Computed values

crystal; symmetry; method; lattice constant a [Å]; lattice constant b [Å]; lattice constant c [Å]; density [g/cm³]; mean distance to the nearest neighbour [Å]
TiV3O8; Immm; DFT-PBE; 5.747; 6.486; 6.523; 4.489; 1.923